Calculated properties

When trigonal sulphur [P3_121] is calculated with GW (G0W0 from PBEsol), the theoretical band gap is 3.02 eV. Experiment gives S (Fddd) a band gap of 2.6 eV (300 K).